Calculated properties

At the r2SCAN+U level, Mn$_5$O$_8$ in C2/m, No. 12 shows a square root of the per-axis mean-square displacement (MSD) of Mn at 0 K of 0.038 Å and a square root of the per-axis mean-square displacement (MSD) of O at 0 K of 0.052 Å. According to r2SCAN+U, MgAlCrO4 in Imma has a square root of the per-axis mean-square displacement (MSD) of Mg at 0 K of 0.047 Å, a square root of the per-axis mean-square displacement (MSD) of Al at 0 K of 0.042 Å, a square root of the per-axis mean-square displacement (MSD) of Cr at 0 K of 0.035 Å and a square root of the per-axis mean-square displacement (MSD) of O at 0 K of 0.049 Å.